Simulation summary

| Crystal | Symmetry | System | Theory | Remark | me* [m_0] |
|---|---|---|---|---|---|
| Zn₄MgS₄Se | R3m | +1.2% equibiaxial strain in (0001) | PBEsol | - | 0.16 |
| Mg3Cd4HgSe8 | Pm | +2% biaxial strain in the (010) plane, other dimensions held | revPBE+D3 | - | 0.12 |
| Zn₃Mg₄O₇ | R3̄m | ordered R3̄m structure with 43% unlike-atom pairs | PBE | - | 0.28 |
| Hf₃SiO₈ | P2/m | external pressure of 10 GPa | vdW-DF-C09 | - | 0.62 |
| Zr₂SrPbO₆ | Amm2 | - | LDA | doubtful | 0.94 |
| delafossite AgAlO2 | R-3m | - | LDA | - | 0.32 |
| TiHf₃O₈ | P4̄m2 | external pressure of 12 GPa | PBE | - | 1.27 |
| GeSi₅N₈ | Pm | -3% equibiaxial strain in (001) | LDA | - | 0.74 |
| NbTa₃O₁₀ | Pm | +3.6% biaxial strain parallel to (001), zero out-of-plane strain | PBE | doubtful | 1.17 |
| Hf2Zr3O10 | C2/m | +3% shear strain between [001] and [010] | r²SCAN | - | 0.94 |
| Al₂BiLaO₆ | P4₂/mcm | -3% equibiaxial strain in (001) | PBEsol | - | 0.40 |
| TiZrBa₂O₆ | P4/mmm | - | PBE | - | 0.65 |
| Al₂GaBN₄ | Pmm2 | external pressure of 2 GPa | optB88-vdW | - | 0.35 |
| SnTiCa₂O₆ | P4/mmm | - | SCAN | doubtful | 0.71 |
| AlInCu₂O₄ | C2/m | +1% equibiaxial strain in (001) | PBEsol | - | 0.51 |
| ZnCd₇Se₈ | P3m1 | - | PW91 | - | 0.07 |
| InNaTe₂ | I4/mcm | - | PBEsol | - | 0.21 |
| GaAlBN3 | P-3m1 | - | rVV10 | - | 0.33 |
| Sr2MgWO6 | I4/m | - | PBE | - | 1.24 |
| Al₃In₃P₄As₂ | Cm | - | PBEsol+D3 | - | 0.30 |
| AlSc₅N₆ | R3 | - | PBE | - | 0.49 |
| Al₅GaP₅Sb | Cm | - | LDA | doubtful | 0.34 |
| WSSe | - | two-dimensional crystal, uniaxial strain εyy = +3%, y in-plane and ⊥ shortest lattice vector | GLLB-SC | - | 0.34 |
| La4Hf3O12 | R-3 | - | PBE | - | 1.98 |
| BaMg2P2 | P-3m1 | - | r²SCAN | - | 0.40 |
| rock-salt MgO | - | +2.4% biaxial strain parallel to (001), zero out-of-plane strain | PBE | - | 0.33 |
| Zn₃Cd₃S₅Se | P3m1 | - | WC | - | 0.12 |
| tetragonal Ruddlesden-Popper Hf₂Sr₃O₇ | I4/mmm | - | PBEsol | - | 0.49 |
| GeSi7 | Amm2 | +1% biaxial strain in the (100) plane | PBEsol | - | 0.30 |
| Mo₂W₂S₃Se₅ | P3m1 | -1% equibiaxial strain in (0001) | PBE+D3(BJ) | - | 0.54 |
| LiCoOSe | R3m | at 1.5 GPa | r²SCAN | - | 2.12 |
| K2NiF4-type TiSr₂O₄ | - | external pressure of 2 GPa | WC | doubtful | 0.57 |